Computed values

| formula | symmetry | case | functional | total magnetic moment per atom [μB/atom] |
|---|---|---|---|---|
| MnIn₂S₂Se₂ | C2, no. 5 | up-up-down spin configuration | HSE06 | 0.24 |